Simulation summary

We ran r2SCAN+U on ilmenite-type CdGeO3 and found that its total magnetic moment per atom is 0.00 μ_B/atom.
We ran DFT (r2SCAN) on Fe3PdSb8 [P2/m] (remark: the magnetic order is undecided) and found that its total magnetic moment per atom is 0.00 μ_B/atom.